First-principles data

According to DFT-PBEsol, a (0 0 1) slab of Al2Cu intermetallic in P2/m, No. 10 (film thickness 6.6 Å) has an average nearest-neighbor distance of 2.629 Å, a film thickness t from the outermost nuclear positions of 4.649 Å and a minimum atomic pair distance r_min of 2.558 Å.
According to DFT-PBE, a slab cut parallel to the (10-10) plane of titanium (~14 Å thick, outermost Ti replaced by Nb) has an average nearest-neighbor distance of 2.656 Å, a thickness d from the bottommost to the topmost atom of 12.97 Å and a substituent–host nearest-neighbor distance in the film of 2.571 Å.
According to DFT-PBEsol, the (010) surface of YPb2VO6 in Amm2 (6.2 Å film) has an average nearest-neighbor distance of 1.943 Å, a film thickness t from the outermost nuclear positions of 4.681 Å and a minimum atomic pair distance r_min of 1.648 Å.
According to DFT-PBEsol, the (001) surface of RuO2 in Pa-3 (7.2 Å film) has an average nearest-neighbor distance of 1.904 Å, a film thickness t from the outermost nuclear positions of 6.125 Å and a minimum atomic pair distance r_min of 1.839 Å.
At the DFT-PBE level, the (0 0 1) clinopyroxene magnesium metagermanate surface in C2/c, No. 15 (film thickness 5.1 Å) shows an average nearest-neighbor distance of 1.800 Å, a film thickness t from the outermost nuclear positions of 4.420 Å and a minimum atomic pair distance r_min of 1.694 Å.
At the PBE+D3(BJ) level, an isolated sheet of ordered W0.5Mo0.5Te2 in Pmn21, No. 31 (1 layer thick) shows an average nearest-neighbor distance of 2.741 Å, a thickness d from the bottommost to the topmost atom of 4.173 Å, an a of 3.434 Å and a lattice constant b of 6.281 Å.
According to DFT-PBEsol, a (0 0 1) slab of CoCu2 intermetallic in I4/mmm, No. 139 (film thickness 11.0 Å) has an average nearest-neighbor distance of 2.459 Å, a film thickness t from the outermost nuclear positions of 9.083 Å and a minimum atomic pair distance r_min of 2.459 Å.
At the DFT-PBE level, the (100) surface of MgMn2Ir in Ama2 (6.7 Å film) (remark: not the ground state) shows an average nearest-neighbor distance of 2.670 Å, a film thickness t from the outermost nuclear positions of 5.056 Å and a minimum atomic pair distance r_min of 2.585 Å.
According to DFT-PBE, the (10-10) 4H-copper surface in P63/mmc, No. 194 (film thickness 6.7 Å) has an average nearest-neighbor distance of 2.527 Å, a film thickness t from the outermost nuclear positions of 5.606 Å and a minimum atomic pair distance r_min of 2.495 Å.
According to DFT (r2SCAN), the (001) surface of MgPt2Al in P21 (5.0 Å film) has an average nearest-neighbor distance of 2.564 Å, a film thickness t from the outermost nuclear positions of 3.589 Å and a minimum atomic pair distance r_min of 2.480 Å.
According to DFT (r2SCAN), a (11-20) slab of RuNi intermetallic in R-3m, No. 166 (film thickness 9.1 Å) has an average nearest-neighbor distance of 2.485 Å, a film thickness t from the outermost nuclear positions of 7.595 Å and a minimum atomic pair distance r_min of 2.444 Å.
According to DFT-PBE, the (0 1 0) Ga3As2Sb surface in Imm2, No. 44 (film thickness 12.5 Å) has an average nearest-neighbor distance of 2.526 Å, a film thickness t from the outermost nuclear positions of 10.97 Å and a minimum atomic pair distance r_min of 2.496 Å.